- 4H-CSi (space group P63mc), Al-Al pair (Al(Si)–Al(Si)), 4H polytype, charge 0, spin 1, on the quasi-cubic site of Si and the quasi-cubic site of Si, about Cs symmetry, nucleus: Si with 4 C at 1.83 to 1.90 Å, 1.83 Å from the atom with the most spin: PBEsol on HSE06 geometries (remark: the ground state is unsure; probably depends on the cell's size) net spin within the atom's Voronoi cell 0.006 electrons
- amorphous Ga2O3, O atom (neighbours Ga at 1.88 Å (which has 5 O), Ga at 1.89 Å (4 O), Ga at 1.95 Å (4 O); 2.91 Å from the defect) at an O vacancy (charge 0; the missing O was bonded to 3 Ga; nearest metals Ga at 2.1 Å, Ga at 2.1 Å, Ga at 2.3 Å, Ga at 3.0 Å and Ga at 3.2 Å), 1 eV broadening, energy scale calibrated to ZnO's measured peak: LAK with a full core hole on r2SCAN geometries (remark: such values missed their lab check; a learned potential made the glass) O K-edge onset energy (σ = 0.25 Mb) 533.27 eV, O K-edge XAS centroid (528–548 eV) 538.49 eV, oxygen K-edge absorption peak energy (1st of 2 peaks) 535.7 eV, E_peak (O K-edge XAS, 2nd of 2 peaks) 543.0 eV
- InAl3As4 (indium aluminum arsenide) (space group P-43m), substitutional Hf on the Al site, an ordered alloy, in the growth that favours it most, with chemical potentials relative to the elements of -1.52 eV for Hf and -0.47 eV for Al: r2SCAN with HSE06 band edges (remark: not checked against measurements) E_f(q = +1, EF = E_VBM) 0.70 eV, E_f(q = -1, EF = E_VBM) 4.66 eV, E_f(q = -2, EF = E_VBM) 7.10 eV, ΔHf (EF = E_VBM + Eg/2) 1.78 eV
- a-Ti36Al24N40, melt-quenched, atoms at rest: PBEsol + Kubo-Greenwood (remark: the same calculation in r2SCAN missed its lab check on glasses; the true value may be far higher, owing to localization; a learned potential made the glass) residual (temperature-independent) part of the resistivity 280 μΩ·cm
- a 2-atom W cluster on bare GaAs(110), lowest form found, including any reaction with the surface: HSE06+D3(BJ)//r2SCAN+rVV10 (remark: the same calculation in r2SCAN+rVV10 missed its lab check; may include a change of the surface itself; an atom lies within the surface; it reacts with the surface, and a lower structure may well be missing) binding energy per atom relative to isolated adatoms (positive = bound) 0.66 eV
- the reaction MoBr4* → MoBr3* + Br* on Mo(110) precovered with 10.7 H per nm², 1.12 nm² cell: rev-vdW-DF2 (remark: this method missed its lab check on clean surfaces' barriers; the clean surface's value is doubtful) transition-state destabilisation relative to the clean surface, both energies referenced to the gas (positive = less stable) 2.01 eV
- a-Y2O3, reaction Y-O + NH3 → Y-NH2 + H-O of one molecule with one Y-O bond, at the bond with the lowest transition state found: r2SCAN on r2SCAN+rVV10 geometries (remark: barely checked against measurements; a learned potential made the glass; probably about 0.2 eV too low, to judge by coupled cluster on molecules; the search is unsure in glasses with a metal; the attacked bond doesn't fully break) activation energy Ea from the lowest-energy pre-reaction state at the bond 0.10 eV
- the gas-phase dissociative electron attachment e⁻ + Si(OMe)3(Me-amd) → Si(OMe)3 + Me-amd⁻, Me-amd: N,N'-dimethylacetamidinato: ωB97M-V//ωB97X-D3(BJ) (remark: not checked against measurements) thermochemical threshold Eth(0 K) 2.83 eV
- the reaction TaF5* → TaF4* + F* on Al-terminated Al3Ta(110) precovered with 17.9 Ta per nm², 1.4 nm² cell: harmonic transition-state theory on rev-vdW-DF2 (remark: this method missed its lab check on clean surfaces' barriers; an adsorbed state may be short-lived; it may split as it lands; may be too fast, as any rise to the separated fragments isn't counted) log10 k_fwd (s⁻¹) at 200 °C 11.2, log10 k_fwd (s⁻¹) at 300 °C 11.5, log10 k_fwd (s⁻¹) at 400 °C 11.7
- aqueous conversion of [Zr(C6H6NO6)(OH)(H2O)3] (dodecahedral, singlet, ligand bound by 1 amine N and 3 carboxyl O) to [Zr(C6H6NO6)(OH)(H2O)2] (capped octahedral, singlet, ligand bound by 1 amine N and 3 carboxyl O), balanced by liquid water; ligand, in any protonation state: nitrilotriacetate: r2SCAN-D4/SMD//B3LYP-D4 with no outer waters (remark: not checked against measurements) standard Gibbs free energy change at 25 °C 1.6 kJ/mol
- hydrogen interstitial defect in a-Sn-Zn-O, Sn/Zn = 2/1, charge -1, with H bonded to Sn at 1.69 Å, and 2.19 Å from the nearest O: r²SCAN (remark: a learned potential made the glass; this method's wavenumbers just missed their lab check) top harmonic frequency among the H vibrations 2019 cm⁻¹, Bader charge of H -0.29 e
- baddeleyite-type HfO2, vacancy-vacancy pair (V(O)–V(O)), on the O site with 4 Hf neighbours at a mean 2.20 Å and the O site with 4 Hf neighbours at a mean 2.20 Å, net spin 0 μB at charge -2 and 1 μB at charge -3: HSE (remark: the spin is unsure; such barriers missed their lab check, and real ones can be far lower) classical activation energy for electron capture at charge -2, from the CC diagram 0.09 eV, Marcus barrier height for electron trapping at the defect with charge -2 0.09 eV